With r2SCAN ΔSCF on r2SCAN+rVV10 geometries, we obtain for a surface Ti atom (bonded to 5 N, and to Cl of the adsorbate; level with the adsorbate-free surface's top heavy atom; one of 5 alike) beside the adsorbed product of the step MoCl5 → MoCl4* + Cl* on bare TiN(100) (coverage 0.86 per nm²) (remark: its lab check passed, but had no case like this; its calibration, in a metal, may not carry over; the product may have lower forms) a Ti 2p3/2 binding energy (referenced to the Fermi level, calibrated to one measured line) of 454.44 eV.

With RPBE ΔSCF on r2SCAN+rVV10 geometries, we obtain for a surface Ti atom (bonded to 10 Si, and to Ru of the adsorbate; 2.1 Å below the adsorbate-free surface's top heavy atom) beside reacted RuO4 (split into O3Ru (on Si and Ti) and O (on Si and Ti)) on bare C54-TiSi2(001) (coverage 0.64 per nm²) (remark: its lab check passed, but had no case like this; the thin slab distorts; the surface is metastable, as it has a lower form; its calibration, in a metal, may not carry over; other products may be lower) a Ti 2p3/2 binding energy (referenced to the Fermi level, calibrated to one measured line) of 453.71 eV.

Calculations on a surface Ti atom (bonded to F and 5 O; 1.8 Å below the surface's top heavy atom; one of 6 alike) of fluorinated (110) surface of rutile TiO2 with 5.2 terminal and 5.2 bridging F atoms per nm² with PBEsol ΔSCF on r2SCAN+rVV10 geometries (remark: its lab check passed, but had no case like this; one of several forms of this termination; the surface is metastable, as it has a lower form; its calibration, in a metal, may not carry over; less sure for a transition metal in a compound) yield a binding energy E_b of the titanium 2p3/2 level with respect to the vacuum level on a scale anchored to one measured peak of 464.83 eV.